DFT results

aqueous [Cu(CH2N5)2(OH)(H2O)2]⁻, square pyramidal, doublet, ligand bound by 2 ring N; ligand, in any protonation state: 5-aminotetrazolate / ωB97M-V/SMD//B3LYP-D4 with no outer waters / intrinsic atomic orbital charge on Cu 1.34 e / mean intrinsic atomic orbital charge per 5-aminotetrazolate ligand -0.80 e / mean intrinsic atomic orbital charge per water ligand 0.00 e / intrinsic atomic orbital charge on the hydroxide ligand -0.73 e / intrinsic atomic orbital charge on the most positive H 0.425 e / spin population on Cu 0.70
aqueous [Cu(C6H18N4)]⁺, roughly tetrahedral, singlet, ligand bound by 4 amine N; ligand, in any protonation state: triethylenetetramine / ωB97M-V/SMD//B3LYP-D4 with no outer waters / intrinsic atomic orbital charge on Cu 0.67 e / intrinsic atomic orbital charge on the triethylenetetramine ligand 0.33 e / intrinsic atomic orbital charge on the most positive H 0.324 e